With DD-RSH-CAM, we obtain for Ni on Mg's site in MgZn3Se4 in P-43m (an ordered alloy) a distance from the Ni atom to its nearest neighbour, Se (charge 0) of 2.47 Å and a displacement of the Ni atom from the lattice site (charge 0) of 0.09 Å.